Calculated properties

* zinc-blende AsGa, Zn_Ga–v_As, charge -1, spin 1/2, about Cs symmetry, nucleus: As with 4 Ga at 2.45 to 2.49 Å, 2.49 Å from the atom with the most spin: DD-PBE0 on HSE06 geometries (remark: this charge is never the stable one; the isotropic part lacks core polarization) ⁷⁵As isotropic hyperfine coupling constant a_iso 118 MHz, axial hyperfine interaction parameter b for ⁷⁵As (where A∥ = a + 2b) 15.1 MHz